{"formula": "CuAl2-type iron digermanide", "xc": "HSE06 hybrid DFT", "remark": "doubtful", "mean atomic volume [Å³/atom]": 15.0}